First-principles data

| crystal | symmetry | theory | net magnetization [Bohr magnetons per atom] |
|---|---|---|---|
| K2SrFeO4 | I-4 | r²SCAN+U | 0.0 |
| Ca8La | I4/mmm, no. 139 | r2SCAN | 0.0 |
| Na3Ce2TiSe6 | C2/m | r²SCAN+rVV10 | 0.2 |
| CuMgZnF6 | P4_2nm, no. 102 | r²SCAN+U | 0.0 |